PET-OMAD-S (machine-learned potential) gives AuMoNb$_2$ [P4/mmm] a G$_{VRH}$ of 62.46 GPa, an E$_{VRH}$ of 169.5 GPa, an elastic stiffness coefficient c$_{11}$ of 276.4 GPa, an elastic stiffness coefficient c$_{12}$ of 166.3 GPa, an elastic stiffness coefficient c$_{13}$ of 162.4 GPa and an elastic stiffness coefficient c$_{33}$ of 246.3 GPa.